First-principles data

the Mo adatom on pseudomorphic 2 ML Ru/Cu(111) was studied in GGA-PBEsol (remark: the adatom is partly embedded, or the surface buckles under it; probably depends on the cell's size; the added element's arrangement is assumed), where its energy change on exchange with a surface atom equals -0.046 eV.